{"compound": "ordered Sn0.25Ge0.375Si0.375", "space_group": "No. 8", "method": "MACE-MPA-0 (machine-learned potential)", "B0 [GPa]": 65}
{"compound": "PdCo3", "space_group": "No. 166", "system": "(0001) plane strained biaxially by -1.5%", "method": "DFT-PBE", "theoretical Eg [eV]": 0.0}
{"compound": "AlSb", "space_group": "F-43m", "system": "+1% uniaxial strain along [111], other dimensions held", "method": "PBE+D3(BJ)", "remark": "doubtful: the k-points may have missed a band edge, or a crossing of bands", "theoretical Eg [eV]": 1.3, "experiment": "unstrained AlSb (sphalerite, F-43m): band gap 1.6 eV (298 K)"}
{"compound": "TiMoSe2", "space_group": "No. 164", "method": "DFT-PBEsol", "theoretical Eg [eV]": 0.0}
{"compound": "ordered In0.5Ga0.5AlS3", "space_group": "No. 146", "method": "MACE-MPA-0 (machine-learned potential)", "frequency of the lowest Γ-point optical mode (negative values denote imaginary frequencies) [cm⁻¹]": 69.79}
{"compound": "Na2CoGeO4", "space_group": "No. 31", "system": "ferromagnetic", "method": "DFT-HSE06", "theoretical Eg [eV]": 2.8}
{"compound": "Ag5CuGe2", "space_group": "No. 6", "method": "PBE+D3(BJ)", "remark": "doubtful: the k-mesh, or the interpolation on it, may be too coarse", "N(E) within ~0.2 eV of EF [states/eV per atom]": 0.260}
{"compound": "cubic SRO", "space_group": "No. 221", "system": "2.5 GPa", "method": "DFT-r2SCAN", "total magnetic moment per atom [μB/atom]": 0.4, "experiment": "SrRuO3 (orthorhombic perovskite, Pnma) at ambient pressure: saturation moment per atom 0.28 μB"}
{"compound": "W2MoSi6", "space_group": "No. 21", "system": "(001) plane strained biaxially by +1%", "method": "DFT-PBEsol", "distance from W to its farthest first-shell neighbor [Å]": 2.691, "strain perpendicular to the (001) plane [%]": -0.628}
{"compound": "Cr3InN4", "space_group": "No. 221", "method": "DFT (LDA)", "remark": "not the ground state; doubtful", "N(E) within ~0.2 eV of EF [states/eV per atom]": 0.905, "DOS spin polarization near EF [%]": 75.59}
{"compound": "sodium antimonide", "space_group": "No. 25", "system": "4 GPa", "method": "DFT-r2SCAN", "relative change in volume ΔV/V0 [%]": -13.98}
{"compound": "C14 HfAl2", "space_group": "P63/mmc", "system": "+3% biaxial strain in the (0001) plane, other dimensions held", "method": "DFT-r2SCAN", "theoretical Eg [eV]": 0.0}